Simulation summary

amorphous InGaZnO₄ (a-InGaZnO₄), O atom (bonded to 2 In, 1 Ga and 1 Zn; 3.27 Å from the defect) at an O vacancy holding one H (charge +1; as H on metal; the missing O was bonded to 3 In and 1 Zn; nearest metals In at 2.1 Å, In at 2.3 Å, In at 2.4 Å, Zn at 2.4 Å and Zn at 3.0 Å)
functional: HSE06 on r²SCAN geometries
remark: such values missed their lab check; a learned potential made the glass
NQCC C_Q for ¹⁷O: -3.05 MHz

amorphous In-Ga-Zn-O (In:Ga:Zn = 5:1:6), O atom (bonded to 1 In and 3 Zn; 3.12 Å from the defect) at an O vacancy holding one H (charge +1; as H on metal; the missing O was bonded to 1 In, 1 Ga and 2 Zn; nearest metals Zn at 1.9 Å, In at 2.0 Å, Ga at 2.9 Å, Zn at 3.5 Å and Zn at 3.6 Å)
functional: r2SCAN
remark: such values missed their lab check; a learned potential made the glass; includes a lasting rearrangement of the glass
NQCC C_Q for ¹⁷O: -1.23 MHz
η (EFG): 0.25

amorphous In-Ga-Zn oxide (In:Ga:Zn = 1:4:1), O atom (bonded to 1 In and 2 Ga; 3.31 Å from the defect) at interstitial H (charge -1; as a hydroxyl; nearest metals Ga at 2.4 Å, Ga at 2.5 Å, Ga at 2.9 Å, In at 3.1 Å and Ga at 3.3 Å)
functional: r2SCAN
remark: such values missed their lab check; a learned potential made the glass; metals trap two of the electrons, and in HSE06 such forms are almost never as stable as charge +1
NQCC C_Q for ¹⁷O: 5.83 MHz
η (EFG): 0.04

amorphous GaZnO_x (Ga/Zn = 2/1), O atom (bonded to 3 Ga; 1.75 Å from the defect) at interstitial H (charge +1; as a hydroxyl; nearest metals Ga at 2.4 Å, Zn at 2.5 Å, Zn at 2.5 Å, Ga at 2.7 Å and Ga at 2.8 Å)
functional: LAK on r²SCAN geometries
remark: such values missed their lab check; a learned potential made the glass
NQCC C_Q for ¹⁷O: 3.22 MHz

amorphous In-Ga-Zn-O (In:Ga:Zn = 2:1:1), O atom (bonded to 1 In, 1 Ga and 2 Zn; 2.36 Å from the defect) at an O vacancy (charge 0; the missing O was bonded to 2 In and 2 Zn; nearest metals In at 1.3 Å, In at 1.8 Å, Zn at 2.3 Å, Zn at 2.7 Å and Ga at 3.5 Å)
functional: r2SCAN
remark: such values missed their lab check; a learned potential made the glass; includes a lasting rearrangement of the glass
NQCC C_Q for ¹⁷O: -3.21 MHz
η (EFG): 0.87

amorphous In-Ga-Zn-O (In:Ga:Zn = 3:2:1), O atom (bonded to 2 In and 1 Ga; 3.62 Å from the defect) at interstitial H (charge +1; as a hydroxyl; nearest metals In at 2.5 Å, In at 2.7 Å, In at 2.7 Å, In at 2.9 Å and Ga at 2.9 Å)
functional: LAK on r²SCAN geometries
remark: such values missed their lab check; a learned potential made the glass
NQCC C_Q for ¹⁷O: 3.14 MHz

amorphous In-Ga-Zn oxide (In:Ga:Zn = 3:1:2), O atom (bonded to 2 In, 1 Ga and 1 Zn at 1.97 to 2.25 Å), defect-free, quenched sample 5
functional: r²SCAN with semicore states
remark: such values missed their lab check; a learned potential made the glass
NQCC C_Q for ¹⁷O: 2.20 MHz

amorphous InGaO_x (In/Ga = 2/1), O atom (bonded to 4 In; to 3 In without the defect; 3.86 Å from the defect) at an O vacancy (charge 0; the missing O was bonded to 1 In and 2 Ga; nearest metals Ga at 2.0 Å, In at 2.1 Å, Ga at 2.3 Å, In at 2.4 Å and In at 3.2 Å)
functional: r2SCAN
remark: such values missed their lab check; a learned potential made the glass; the sign means little, as η is near 1
NQCC C_Q for ¹⁷O: 1.54 MHz
η (EFG): 0.98

amorphous Ga-Zn oxide (Ga:Zn = 5:1), O atom (bonded to 3 Ga; 3.75 Å from the defect) at an O vacancy holding one H (charge +1; as H on metal; the missing O was bonded to 2 Ga and 1 Zn; nearest metals Ga at 1.9 Å, Ga at 2.0 Å, Ga at 3.2 Å, Ga at 3.3 Å and Zn at 3.5 Å)
functional: LAK on r²SCAN geometries
remark: such values missed their lab check; a learned potential made the glass
NQCC C_Q for ¹⁷O: 6.31 MHz

amorphous InGaO_x (In/Ga = 1/1), O atom (bonded to 2 In and 1 Ga; 3.05 Å from the defect) at an O vacancy (charge +2; the missing O was bonded to 1 In and 3 Ga; nearest metals In at 2.0 Å, Ga at 2.3 Å, Ga at 2.5 Å, Ga at 2.6 Å and Ga at 2.9 Å)
functional: r2SCAN
remark: such values missed their lab check; a learned potential made the glass
NQCC C_Q for ¹⁷O: 6.10 MHz
η (EFG): 0.42

amorphous In-Ga-Zn oxide (In:Ga:Zn = 1:2:1), O atom (bonded to 3 Ga; 2.44 Å from the defect) at interstitial H (charge -1; as H on metal; nearest metals Zn at 1.5 Å, Ga at 2.1 Å, In at 3.3 Å, Zn at 3.4 Å and Ga at 3.5 Å)
functional: LAK on r²SCAN geometries
remark: such values missed their lab check; a learned potential made the glass; usually not the lowest form at this charge; includes a lasting rearrangement of the glass
NQCC C_Q for ¹⁷O: 6.63 MHz

amorphous In-Ga-Zn-O (In:Ga:Zn = 4:2:3), O atom (bonded to 1 Ga and 2 Zn; 3.32 Å from the defect) at an O vacancy (charge +2; the missing O was bonded to 1 Ga and 2 Zn; nearest metals Zn at 2.0 Å, Ga at 2.1 Å, Zn at 2.3 Å, In at 3.5 Å and Ga at 3.6 Å)
functional: HSE06 on r²SCAN geometries
remark: such values missed their lab check; a learned potential made the glass
NQCC C_Q for ¹⁷O: 6.19 MHz

amorphous In-Ga-Zn-O (In:Ga:Zn = 10:1:1), O atom (bonded to 3 In and 1 Ga at 1.89 to 2.22 Å), quenched structure 1, no defects
functional: r²SCAN with semicore states
remark: such values missed their lab check; a learned potential made the glass
NQCC C_Q for ¹⁷O: -1.82 MHz

amorphous In-Ga-Zn-O (In:Ga:Zn = 1:1:2), O atom (bonded to 1 Ga and 2 Zn at 1.80 to 1.89 Å), quenched structure 3, no defects
functional: HSE06 on r²SCAN geometries
remark: such values missed their lab check; a learned potential made the glass
NQCC C_Q for ¹⁷O: 4.98 MHz

amorphous In-Ga-Zn-O (In:Ga:Zn = 2:2:1), O atom (bonded to 2 In, 1 Ga and 1 Zn at 1.84 to 2.35 Å), quenched structure 4, no defects
functional: r²SCAN with semicore states
remark: such values missed their lab check; a learned potential made the glass
NQCC C_Q for ¹⁷O: -1.46 MHz

amorphous InZnO_x (In/Zn = 1/3), O atom (bonded to 1 In and 2 Zn; to 1 In and 3 Zn without the defect; 3.03 Å from the defect) at an O vacancy holding one H (charge +1; as H on metal; the missing O was bonded to 1 In and 3 Zn; nearest metals Zn at 1.9 Å, Zn at 1.9 Å, Zn at 2.5 Å, In at 2.7 Å and In at 3.3 Å)
functional: LAK on r²SCAN geometries
remark: such values missed their lab check; a learned potential made the glass; the structure isn't a minimum in HSE06
NQCC C_Q for ¹⁷O: -4.66 MHz

amorphous In-Ga-Zn oxide (In:Ga:Zn = 1:3:2), O atom (bonded to 1 In and 2 Ga; 3.36 Å from the defect) at interstitial H (charge -1; as a hydroxyl; nearest metals Zn at 2.5 Å, In at 2.7 Å, Ga at 2.8 Å, In at 2.8 Å and In at 3.0 Å)
functional: LAK on r²SCAN geometries
remark: such values missed their lab check; a learned potential made the glass; metals trap two of the electrons, and in HSE06 such forms are almost never as stable as charge +1; includes a lasting rearrangement of the glass
NQCC C_Q for ¹⁷O: 4.14 MHz

amorphous In-Ga-Zn-O (In:Ga:Zn = 3:1:1), O atom (bonded to 4 In and 1 Zn; 2.93 Å from the defect) at an O vacancy holding one H (charge +1; as H on metal; the missing O was bonded to 2 In and 2 Zn; nearest metals Zn at 1.8 Å, In at 2.2 Å, Zn at 2.6 Å, In at 3.1 Å and Ga at 3.1 Å)
functional: r2SCAN
remark: such values missed their lab check; a learned potential made the glass
NQCC C_Q for ¹⁷O: 2.52 MHz
η (EFG): 0.89

amorphous In-Ga-Zn oxide (In:Ga:Zn = 1:3:6), O atom (bonded to 1 In, 1 Ga and 2 Zn; 3.47 Å from the defect) at interstitial H (charge -1; as a hydroxyl; nearest metals Zn at 2.5 Å, Zn at 2.6 Å, In at 2.7 Å, Ga at 3.0 Å and Zn at 3.0 Å)
functional: r2SCAN
remark: such values missed their lab check; a learned potential made the glass; it may ionize in a larger cell; metals trap two of the electrons, and in HSE06 such forms are almost never as stable as charge +1; includes a lasting rearrangement of the glass
NQCC C_Q for ¹⁷O: 3.90 MHz
η (EFG): 0.34

amorphous InZnO_x (In/Zn = 1/1), O atom (bonded to 1 In and 3 Zn; 3.66 Å from the defect) at interstitial H (charge -1; as a hydroxyl; nearest metals Zn at 2.2 Å, Zn at 2.4 Å, In at 2.6 Å, In at 2.6 Å and In at 2.7 Å)
functional: LAK on r²SCAN geometries
remark: such values missed their lab check; a learned potential made the glass; metals trap two of the electrons, and in HSE06 such forms are almost never as stable as charge +1; includes a lasting rearrangement of the glass
NQCC C_Q for ¹⁷O: -2.33 MHz

amorphous In₂O₃ (a-In₂O₃), O atom (bonded to 4 In; 2.94 Å from the defect) at interstitial H (charge -1; as H on metal; nearest metals In at 1.9 Å, In at 1.9 Å, In at 2.7 Å, In at 2.7 Å and In at 3.4 Å)
functional: HSE06 on r²SCAN geometries
remark: such values missed their lab check; a learned potential made the glass; usually not the lowest form at this charge; includes a lasting rearrangement of the glass; the sign means little, as η is near 1
NQCC C_Q for ¹⁷O: 1.94 MHz

amorphous Ga₂O₃ (a-Ga₂O₃), O atom (bonded to 3 Ga; 3.68 Å from the defect) at interstitial H (charge -1; as a hydroxyl; nearest metals Ga at 2.4 Å, Ga at 2.4 Å, Ga at 2.8 Å, Ga at 3.2 Å and Ga at 3.4 Å)
functional: LAK on r²SCAN geometries
remark: such values missed their lab check; a learned potential made the glass; metals trap two of the electrons, and in HSE06 such forms are almost never as stable as charge +1; includes a lasting rearrangement of the glass
NQCC C_Q for ¹⁷O: -3.23 MHz

amorphous In-Ga-Zn-O (In:Ga:Zn = 2:3:1), O atom (bonded to 3 Ga at 1.83 to 1.96 Å), quenched structure 2, no defects
functional: r²SCAN with semicore states
remark: such values missed their lab check; a learned potential made the glass
NQCC C_Q for ¹⁷O: 5.25 MHz

amorphous InGaO_x (In/Ga = 3/1), O atom (bonded to 3 In and 1 Ga at 1.86 to 2.53 Å), quenched structure 4, no defects
functional: LAK on r²SCAN geometries
remark: such values missed their lab check; a learned potential made the glass
NQCC C_Q for ¹⁷O: 1.60 MHz